DFT results

compound & space group & system & method & remark & residual resistivity ρ$_{0}$ [μΩ·cm] & residual resistivity per unit defect concentration [μΩ cm per % of sites] \\
\hline
copper dialuminide & I4/mcm, #140 & randomly placed Mg atoms on Al sites, 2.9 per 100 lattice sites, or 4% of the Al sites, atoms at rest, averaged over directions & PBEsol + Kubo-Greenwood & - & 6.4 & 2.2 \\
iridium & Fm-3m, #225 & randomly placed Ar atoms on Ir sites, 2.9 per 100 lattice sites, atoms at rest, averaged over directions & PBEsol + Kubo-Greenwood & - & 15.7 & 5.4 \\
dicobalt silicide & Pnma, #62 & randomly placed Si vacancies, 12.0 per 100 lattice sites, or 36% of the Si sites, begun with parallel moments, atoms at rest, averaged over directions, two spin channels in parallel & LDA + Kubo-Greenwood on PBEsol geometries & may be somewhat high, as the method gives the perfect crystal a resistivity too; spin mixing could raise it; unreliable and perhaps mostly an artifact, as the method gives even the perfect crystal a sizable resistivity; the host has few or slow carriers, so it may be off severalfold; any ferromagnetism of this host is weak, and may not be real; the lattice partly rebuilt itself on relaxing; a cell changed shape, which a film might not allow; not fully relaxed & 124 & 10 \\
rhodium & Fm-3m, #225 & randomly placed V atoms on Rh sites, 2.9 per 100 lattice sites, atoms at rest, averaged over directions & r2SCAN + Kubo-Greenwood on PBEsol geometries & - & 7.1 & 2.5 \\
nickel monoaluminide & Pm-3m, #221 & randomly placed Ge atoms on Al sites, 6.1 per 100 lattice sites, or 12% of the Al sites, atoms at rest, averaged over directions & r2SCAN + Kubo-Greenwood on PBEsol geometries & - & 3.5 & 0.57 \\
dinickel silicide & Pnma, #62 & randomly placed Ni atoms on Si sites, 6.2 per 100 lattice sites, or 19% of the Si sites, begun with parallel moments, atoms at rest, averaged over directions, two spin channels in parallel & r2SCAN + Kubo-Greenwood on PBEsol geometries & spin mixing could raise it; this functional tends to overestimate metals' moments & 81.9 & 13 \\
copper & Fm-3m, #225 & randomly placed Pd atoms on Cu sites, 5.8 per 100 lattice sites, atoms at rest, averaged over directions & r2SCAN + Kubo-Greenwood on PBEsol geometries & - & 4.1 & 0.71 \\
nickel monosilicide & Pnma, #62 & randomly placed Nb atoms on Ni sites, 6.2 per 100 lattice sites, or 12% of the Ni sites, atoms at rest, averaged over directions & LDA + Kubo-Greenwood on PBEsol geometries & a cell changed shape, which a film might not allow; not fully relaxed & 171 & 27 \\
TiSi2 & Fddd & randomly placed Ru atoms on Ti sites, 6.2 per 100 lattice sites, or 19% of the Ti sites, atoms at rest, averaged over directions & r2SCAN + Kubo-Greenwood on PBEsol geometries & - & 198 & 32 \\